{"formula": "tetragonal InGaAl8N10", "sg": "P4/m", "xc": "DFT (PBEsol)", "energy of mixing from GaAl4N5 and InAl4N5 in the I4/m structure [meV/atom]": 10.66, "hole mass (harmonic mean over directions) [m_e]": 1.631}